Q: What does HSE06 (partly with r2SCAN force constants) + T-matrix and Boltzmann transport give for Zr_{C} in zinc-blende silicon carbide (1×10²⁰ cm⁻³ defects in the +2 charge state, Zr displaced on relaxation into an interstitial–vacancy-like pair, without phonon–carrier scattering) (remark: the same calculation in r2SCAN missed its lab check on dopants that give free carriers; may not be converged in the phonon mesh; from a small supercell, whose images affect the defect strongly)?
A: The κ_lat at 300 K with the defects modeled as pure mass disorder is 221 W/(m K).